{"formula": "Pt2Si (diplatinum silicide)", "sg": "P-62m", "xc": "r²SCAN", "formation energy [eV/atom]": -0.65, "observed": "Pt2Si (I4/mmm): formation enthalpy = -213.4 kJ/mol, or -0.73719 eV/atom"}
{"formula": "Bi2SnY", "sg": "P4/mmm", "xc": "r²SCAN+rVV10", "formation energy [eV/atom]": -0.42}
{"formula": "Tl2RhF5", "sg": "C2/c", "xc": "r²SCAN", "formation energy [eV/atom]": -1.92}
{"formula": "La5In4Sn", "sg": "P4/mmm", "xc": "r²SCAN", "formation energy [eV/atom]": -0.66}
{"formula": "AgF4Na2", "sg": "P21/c", "xc": "r²SCAN", "formation energy [eV/atom]": -2.27}
{"formula": "In3Rh2Y3", "sg": "P-62m", "xc": "r²SCAN", "formation energy [eV/atom]": -0.77}
{"formula": "scheelite-type GeO4U", "xc": "r²SCAN+U", "formation energy [eV/atom]": -2.80}
{"formula": "AsCrNi14", "sg": "P4/mmm", "xc": "r²SCAN", "formation energy [eV/atom]": 0.00}
{"formula": "Nb14SnZn", "sg": "P4/mmm", "xc": "r²SCAN", "formation energy [eV/atom]": -0.01}
{"formula": "NiPtSr2Zn6", "sg": "Fm-3m", "xc": "r²SCAN", "formation energy [eV/atom]": -0.34}
{"formula": "GaSbTe3", "sg": "P21/m", "xc": "r²SCAN+rVV10", "formation energy [eV/atom]": -0.21}
{"formula": "Ag4Au2Bi3", "sg": "C2/m", "xc": "r²SCAN", "formation energy [eV/atom]": 0.09}
{"formula": "C12H14Cl2N2Pd", "sg": "P-1", "xc": "r²SCAN+rVV10", "formation energy [eV/atom]": -0.15}
{"formula": "AgBr3Na2", "sg": "Immm", "xc": "r²SCAN+rVV10", "formation energy [eV/atom]": -1.33}
{"formula": "NbSc5", "sg": "Cmmm", "xc": "r²SCAN", "formation energy [eV/atom]": 0.12}
{"formula": "C11H8N4", "sg": "P21/m", "xc": "r²SCAN+rVV10", "formation energy [eV/atom]": 0.13}